First-principles data

Calculations on Y- and Ta-codoped o-HfO2 (Pca2₁), Y at 6.25% and Ta at 6.25% of the cation sublattice (stress-free, single Hf28Y2Ta2O64 special quasirandom structure, collective polarization reversal through the Pbcm intermediate with oxygen crossing the cation planes) with HSE06 on r2SCAN+rVV10 geometries (remark: not checked against measurements) yield a switching barrier of 190.8 meV per formula unit.
With scalar-relativistic r2SCAN, we obtain for the isolated neutral Zr–Tl diatomic system (zero of energy at infinitely separated atoms, lowest electronic state obtained) (remark: not checked against measurements; r2SCAN's free Zr atom has a configuration that isn't the lowest in CCSD(T); lacks spin-orbit coupling, which matters here) an interaction energy (1.8 Å apart) of 11.37 eV, an interaction energy (2 Å apart) of 4.602 eV, an interaction energy (2.2 Å apart) of 1.053 eV, an interaction energy (2.4 Å apart) of -0.685 eV and an interaction energy (2.6 Å apart) of -1.403 eV.
With r2SCAN+rVV10, we obtain for an SnS-type monolayer of SnSe (at -2% strain along the armchair axis with the other axis held, uniform polarization reversal at fixed lattice, s is the path length over all atoms) (remark: not checked against measurements) a polar displacement of the metals along the armchair axis at s = 0.08 Å of 0.26 Å, a polar displacement of the metals along the armchair axis at s = 0.17 Å of 0.19 Å, a polar displacement of the metals along the armchair axis at s = 0.24 Å of 0.14 Å, a polar displacement of the metals along the armchair axis at s = 0.36 Å of 0.04 Å and a polar displacement of the metals along the armchair axis at s = 0.42 Å of 0.00 Å.
Calculations on the Cl-loss channel forming TaBr2⁻ in DEA to gaseous TaClBr2 with ωB97M-V//ωB97X-D3(BJ) (remark: not checked against measurements; a ground state's spin is unsure) yield a thermochemical threshold energy at 0 K of 2.92 eV.
Calculations on a Si-site vacancy next to N on the C site in 4H-silicon carbide (4H polytype, charge 0, spin 3/2, on the hexagonal site of C and the quasi-cubic site of Si, about Cs symmetry, nucleus: C with 4 Si at 1.88 to 1.90 Å, 2.92 Å from the atom with the most spin, mean of 3 alike) with r2SCAN on HSE06 geometries (remark: a state with opposed spins is lower; not HSE06's ground state; in a test radical the isotropic part was over 25% off the all-electron value) yield an isotropic ¹³C hyperfine coupling a of 7.92 MHz and an axial ¹³C hyperfine coupling b (A∥ = a + 2b) of 1.78 MHz.
With r²SCAN, we obtain for W segregant at the Ta-terminated Mo(110)/WC-type TaN(0001) coincidence interface (substitutional at the most loosely packed Mo site, 1.05 nm² per solute, 15:14 supercell matching, rotation 0.4°, in-plane strain in TaN of 1.4% and -0.7%) (remark: not checked against measurements; an idealized interface, with no sites tried inside the TaN) a segregation energy from a substitutional site in bulk Mo (negative if bound) of 0.02 eV.
With PBEsol ΔSCF on r2SCAN geometries, we obtain for the Na interstitial next to C on the O site in alpha-quartz silica (charge -1, atom: O with 1 Si at 1.55 Å and 1 Na at 2.17 Å, 1.8 Å from the defect) (remark: such values missed their lab check) a core-level O 1s binding-energy shift (relative to the perfect crystal) of -4.19 eV.
With rev-vdW-DF2, we obtain for 6-atom Sn cluster on the clean buckled-dimer Si(100)-p(2×2) surface (no reaction with the surface) (remark: the same calculation in r2SCAN+rVV10 missed its lab check; a larger cell may hold a lower, longer shape; the flat form isn't level) an energy of the heaped or upright form less the flat-lying form of 0.74 eV.
With transition-state theory on r2SCAN+rVV10, we obtain for the reaction Bi (second layer) + Si (top layer) → Bi (top layer) + Si (second layer) (direct exchange between the top two layers; the two bonded atoms swap places directly, with no adatom or vacancy to help) on clean Si(001)-2×1, strained by −1.5% in its plane (2.29 nm² cell) (remark: not checked against measurements) a log10 of the rate constant of crossing the barrier in s⁻¹ (from an intermediate, 400 °C) of 9.1, a log10 of the rate constant of crossing the barrier in s⁻¹ (from an intermediate, 600 °C) of 10.1, a log10 of the rate constant of crossing the barrier in s⁻¹ (from an intermediate, 800 °C) of 10.7 and a log10 of the rate constant of crossing the barrier in s⁻¹ (from an intermediate, 1000 °C) of 11.1.
Calculations on FE Hf0.5Zr0.5O2(001) (Pca2_1) between (001)-oriented nickel plates with no voltage across them (8 cation layers, ordered cation arrangement, fcc nickel pseudomorphic to the film, single ferroelectric domain, abrupt junctions, P relative to centrosymmetric cubic fluorite) with r2SCAN+rVV10 (remark: not checked against measurements) yield an out-of-plane polarization in the film's middle as a share of the bulk's of 108 %.
With ωB97M-V//ωB97X-D3(BJ), we obtain for the gas-phase dissociative ionization e⁻ + SiH3(OiPr) → SiH3 + OiPr⁺ (rearranged) + 2 e⁻ (remark: not checked against measurements) a thermochemical threshold energy at 0 K of 10.32 eV.
With r2SCAN+rVV10, we obtain for wurtzite GaN with Zn on 8.33% of the cation sites and Ti on 8.33% of the cation sites ((0001) film at +2% biaxial strain, one quasi-random Ga40Zn4Ti4N48 cell, single domain) a clamped-ion piezoelectric constant e33 of -0.87 C/m², an internal-strain part of the piezoelectric constant e33 of 2.12 C/m² and a clamped-ion elastic constant C33 of 410 GPa.
With ωB97M-V/SMD//B3LYP-D4, we obtain for the aqueous cleavage of the Si-F bond of Si(SiH3)3-F (a cluster model of silicon after a halogen's etch) by water (helped by NH4⁺) (3 added explicit waters, c(etchant) = 1 mol/L, associative path instead of the lowest path located) (remark: this method missed its lab check) a Gibbs energy barrier at 25 °C (largest rise from the reactants or any minimum reached first) of 82.8 kJ/mol.
Calculations on the C interstitial in aluminum nitride (charge +4, atom: C with 3 N at 1.38 Å and 3 Al at 2.20 Å, part of the defect) with r2SCAN ΔSCF (remark: such values missed their lab check) yield an initial-state part of the C 1s shift (relative to C on N's site at charge -1) of 10.87 eV.
With PBEsol + Boltzmann transport with a constant mean free path, we obtain for intermetallic Hf2Pd (#139) (crystal structure from r2SCAN) (remark: the same calculation in r2SCAN missed its lab check) an apparent carrier density from the size of the mean Hall coefficient at 295 K of 4.80 ×10²² cm⁻³ and a Hall mobility at 295 K per nm of mean free path of 1.07 cm²/(V s).
With RPBE, we obtain for Cu at the coincidence interface of Ir(111) with Ta-terminated WC-type TaN(0001) (one solute atom per 1.02 nm², matched at 16:13 surface cells, rotated by 13.9°, TaN strained by 2.7% and 2.7%) (remark: the same calculation in r2SCAN missed its lab check; an idealized interface, with no sites tried inside the TaN; the conductor would break within itself first) a Rice-Wang change in the work of separation per solute atom (negative if embrittling) (solute on the Ir fracture surface) of -0.18 eV.
With HSE06, we obtain for the H interstitial next to C on the O site in monoclinic hafnium oxide (on O bonded to 4 Hf at 2.20 Å on average, magnetization 1 μB per cell at charge -2 and 0 μB per cell at charge -3) (remark: one charge is never the lowest (negative U); the pair isn't bound at some charges) a transition level above valence band (-2/-3) of 3.16 eV and a transition level below conduction band (-2/-3) of 2.56 eV.
With PW6B95-D3(BJ)//ωB97X-D3(BJ), we obtain for the gas-phase oxidative addition Rh(C2H4)2(acac) + SiH4 → RhH(C2H4)2(SiH3)(acac) (acac: acetylacetonate) (remark: the same calculation in ωB97M-V missed its lab check on transition metals' reaction enthalpies) a reaction enthalpy at 298 K of 4.2 kJ/mol.
Calculations on Pb on the B site in hexagonal boron nitride with DD-RSH-CAM (remark: a charge may not be stable; this method missed its lab check) yield a lowest stable charge of -2 e.
With r²SCAN, we obtain for a Ga atom (neighbours O at 1.85, 1.88, 1.89 and 1.92 Å; nearest metal Zn at 2.77 Å; 2.91 Å from the defect) at an O vacancy (charge +2; the missing O was bonded to 1 In and 2 Ga; nearest metals In at 1.8 Å, Ga at 2.1 Å, Ga at 2.9 Å, Zn at 3.2 Å and Ga at 3.3 Å) in a-In–Ga–Zn–O with cation ratio In:Ga:Zn = 1:2:1 (remark: such values missed their lab check; a learned potential made the glass) a quadrupole coupling C_Q of ⁷¹Ga of 13.9 MHz and a field-gradient asymmetry η of 0.21.
With transition-state theory on HSE06-D3(BJ)//r2SCAN+rVV10, we obtain for the reaction Ru(tmm)(CO)3 → Ru(tmm)(CO)2* + CO (Ru(tmm)(CO)3 = tricarbonyl(trimethylenemethane)ruthenium) at a full inhibitor layer of acetylacetone (enol) (bound by Hacac + OH* → C5H7O2* + H2O; 2.8 per nm²) on Cu2O(100) with 5.6 bridging OH per nm² (a model of copper's native oxide) (1.43 nm² cell, gas at 10 Pa) (remark: not checked against measurements; a higher saddle may lie on the way; from a constrained structure, not a true saddle; the constraint may raise the top; with estimated vibrations) a log10 of the rate constant of the reaction from the adsorbed state in s⁻¹ (250 °C) of -19.0.
Calculations on F on the O site in monoclinic zirconia (O site with CN = 3, q = +1, defect conc. 1E20/cm3, excl. free-carrier scattering, a axis shortest and c longest) with PBEsol (partly with r2SCAN force constants) + T-matrix and Boltzmann transport (remark: the same calculation in r2SCAN missed its lab check on dopants that give free carriers; the defect's scattering is probably a little low; the host's anharmonic force constants fit less well than usual) yield a lattice thermal conductivity at 300 K (along a) of 10.1 W/(m K), a lattice thermal conductivity at 300 K (along b) of 12.1 W/(m K) and a lattice thermal conductivity at 300 K (perpendicular to a and b) of 8.99 W/(m K).
With ωB97M(2)//PBE0-D3(BJ), we obtain for the gas-phase reaction InMe2(CF3) → InMe(CF3) + Me (remark: not checked against measurements) a bond dissociation enthalpy at 298 K of 273.0 kJ/mol.
Calculations on an extra O atom in amorphous Ta75Si25 (in one cell, at the most stable site, with nearby atoms Ta 2.13, Ta 2.17, Ta 2.19, Ta 2.21, Ta 2.22, Ta 2.47 Å away) with r²SCAN (remark: a learned potential made the glass) yield a Bader charge of O of -1.40 e, a rough partial volume of O of 3.0 Å³ and a largest displacement of a host atom (one of Ta) of 0.22 Å.
With rev-vdW-DF2//r2SCAN+rVV10, we obtain for the reaction SiH2(g) + Cl* → SiH2Cl* (insertion in a surface bond) at a surface Ge atom on Cl-terminated Ge(111) (1.25 nm² supercell) (remark: not checked against measurements; a barrierless path may exist; a structure isn't fully relaxed; other bonds change too; the products lie above the transition state; the saddle covers only part of the step) a transition-state energy (relative to the separated reactants) of -2.04 eV.
Calculations on the gas-phase ion-pair formation e⁻ + Ru(allyl)Br(CO) → Ru(allyl)Br⁻ + CO⁺ + e⁻ with ωB97M-V//ωB97X-D3(BJ) (remark: not checked against measurements) yield a thermochemical threshold energy at 0 K of 14.19 eV.
Calculations on an In atom (bonded to 6 O; 3.77 Å from the defect) at an O vacancy (charge 0; the missing O was bonded to 1 In, 1 Ga and 2 Zn; nearest metals In at 1.7 Å, Ga at 1.7 Å, Zn at 2.4 Å, Zn at 2.8 Å and In at 3.6 Å) in amorphous InGaZnO4 with HSE06 on r2SCAN geometries (remark: such values missed their lab check, which had only other elements; a learned potential made the glass) yield a quadrupole coupling C_Q of ¹¹⁵In of -187 MHz.
With rev-vdW-DF2//r2SCAN+rVV10, we obtain for the reaction O-H* + MoO2Cl2 → O-MoO2Cl* + HCl at a full inhibitor layer of butanethiol (bound by BuSH + OH* → C4H9S* + H2O; 3.1 per nm²), less one molecule per cell, on a-Ta2O5 with a surface OH coverage of 4.7 per nm² (surface cell area 1.27 nm²) (remark: not checked against measurements; one patch of a glass that a learned potential made; the slab has a lower form) a reaction energy (from the separated reactants to the adsorbed products) of -0.45 eV.
Calculations on the gas-phase reaction Ti(CH3)2Cp2 → Ti(CH2)Cp2 + CH4 with transition-state theory on ωB97M-V//PBE0-D3(BJ) with Lindemann falloff (remark: this method missed its lab check on main-group rates; unsure, as CCSD(T) disagrees) yield a log10 of the rate constant in s⁻¹ (300 °C, in 100 Pa of N2) of -0.7.
Calculations on SiHCl3(ads) → SiCl3(ads) + H(ads) on HfSi(210) (Si termination, b < c < a setting) with r2SCAN+rVV10//rev-vdW-DF2 (remark: the same calculation in rev-vdW-DF2 missed its lab check; it probably has a faster way to split) yield an activation barrier from the adsorbed reactant of 0.02 eV and an energy of the transition state relative to the gas-phase reactant of -1.70 eV.
With r2SCAN+rVV10, we obtain for tetragonal (P42/nmc) HfO2 with Si on 6.25% of the cation sites (clamped to the polar phase's (111) plane at +3% biaxial strain, in its own lowest orientation, one quasi-random Hf30Si2O64 cell) (remark: the tetragonal cell is distorted, and is tetragonal only on average) a mean Bader charge of Si of 3.31 e, a mean Bader charge of Hf of 2.73 e and a mean Bader charge of O of -1.39 e.
With HSE06 ΔSCF on r2SCAN geometries, we obtain for an In atom (with a share of the trapped electrons; neighbours O at 2.15, 2.15, 2.20 and 2.54 Å; nearest metal Ga at 2.84 Å; 1.81 Å from the defect) at an O vacancy (charge 0; the missing O was bonded to 2 In and 1 Ga; nearest metals Ga at 1.5 Å, In at 1.8 Å, In at 2.5 Å, Ga at 3.4 Å and Zn at 3.5 Å) in a-In–Ga–Zn–O with cation ratio In:Ga:Zn = 3:1:2 (remark: not checked against measurements; a learned potential made the glass) a core-level In 3d binding-energy shift (relative to its element's mean in the defect-free film) of 0.02 eV.